compound & system & theory & remark & molecular adsorption energy (negative if bound) [eV] \\
\hline
amorphous SiO$_2$ with 4.1×10¹⁴ OH/cm² & MoCl5 adsorbed on a full inhibitor layer of butyl(dimethylamino)dimethylsilane (bound by SiMe2(nBu)(NMe2) + H* → SiC6H15* + C2H7N; 2.1 per nm²), supercell area of 1.45 nm² & HSE06-D3(BJ)//r2SCAN+rVV10 & not checked against measurements; one patch of a glass that a learned potential made; the slab has a lower form & -0.83 \\
bare W(110) slab & bis(cyclopentadienyl)dihydridomolybdenum adsorbed on a full inhibitor layer of butanethiol (bound by BuSH → C4H9* + S* + ½ H2; 2.7 per nm²), supercell area of 1.48 nm² & r2SCAN+rVV10 & not checked against measurements & -0.73 \\
amorphous Al2O3 with 7.2 OH per nm² & bis(ethylbenzene)molybdenum adsorbed on a full inhibitor layer of aniline (bound by aniline + OH* → C6H6N* + H2O; 4.5 per nm²), 1.11 nm² cell & r2SCAN+rVV10 & not checked against measurements; crowded by its periodic images; one patch of a glass that a learned potential made; the slab has a lower form & -0.76 \\
bare Ru(0001) slab & trimethylaluminium adsorbed on a full inhibitor layer of bis(dimethylamino)dimethylsilane (bound by SiMe2(NMe2)2 → SiC6H17N2* + ½ H2; 1.9 per nm²), less one molecule per cell,, supercell area of 1.57 nm² & r2SCAN+rVV10 & not checked against measurements & -2.00 \\
bare Cu(111) slab & (cyclopentadienyl)tris(dimethylamido)hafnium adsorbed on a full inhibitor layer of 1,2,4-triazole (bound by triazole → C2H2N3* + ½ H2; 5.4 per nm²), less one molecule per cell,, supercell area of 1.48 nm² & r2SCAN+rVV10 & not checked against measurements; the inhibitors move aside, over an unknown barrier & -1.25 \\
amorphous Si$_3$N$_4$ with surface densities of 4.3 NH$_2$ and 4.3 NH per nm² & H2 adsorbed on a full inhibitor layer of benzenethiol (bound by PhSH + NH2* → C6H5S* + NH3; 3.4 per nm²), supercell area of 1.16 nm² & HSE06-D3(BJ)//r2SCAN+rVV10 & r2SCAN+rVV10 missed its lab check on layers' densities and losses; one patch of a glass that a learned potential made; the slab has a lower form & -0.08 \\
Si(110), with one H on each top Si atom & SiCl4 adsorbed, 1.25 nm² cell & optB88-vdW//r2SCAN+rVV10 & not checked against measurements & -0.42 \\
TiN (100), bare & (2,4-dimethylpentadienyl)(ethylcyclopentadienyl)ruthenium adsorbed on a full inhibitor layer of pyridine (bound by pyridine → C5H4N* + ½ H2; 4.5 per nm²), less one molecule per cell,, supercell area of 1.78 nm² & optB88-vdW//r2SCAN+rVV10 & not checked against measurements; its electronic state is in doubt & -0.87 \\
amorphous HfO$_2$ with 6.7×10¹⁴ OH/cm² & H2 adsorbed on a full inhibitor layer of acetic acid (bound by AcOH + OH* → C2H3O2* + H2O; 6.7 per nm²), supercell area of 1.19 nm² & HSE06-D3(BJ)//r2SCAN+rVV10 & r2SCAN+rVV10 missed its lab check on layers' densities and losses; one patch of a glass that a learned potential made & -0.11 \\
hydroxylated m-ZrO$_2$(-111) with 4.5 × 10¹⁴ bridging OH/cm² & bis(ethylcyclopentadienyl)ruthenium adsorbed on a full inhibitor layer of bis(dimethylamino)dimethylsilane (bound by SiMe2(NMe2)2 + H* → SiC4H12N* + C2H7N; 2.3 per nm²), supercell area of 1.33 nm² & ωB97M-V//r2SCAN+rVV10 & not checked against measurements; the reference layer relaxed to a lower form & -0.67 \\
amorphous MoO$_3$, OH coverage 4.1 nm⁻² (native MoOx model) & Hf(NO3)4 adsorbed, supercell area of 1.46 nm² & HSE06-D3(BJ)//r2SCAN+rVV10 & not checked against measurements; one patch of a glass that a learned potential made & -0.88 \\
bare Mo(110) & Mo(CO)6 adsorbed on a full inhibitor layer of butanethiol (bound by BuSH → C4H9S* + ½ H2; 5.9 per nm²), less one molecule per cell,, 1.54 nm² cell & rev-vdW-DF2//r2SCAN+rVV10 & not checked against measurements & -0.27 \\
amorphous TiO$_2$ with 4.1×10¹⁴ OH/cm² & methoxo(methyl)bis(methylcyclopentadienyl)hafnium adsorbed, supercell area of 1.46 nm² & optB88-vdW//r2SCAN+rVV10 & not checked against measurements; one patch of a glass that a learned potential made & -1.68 \\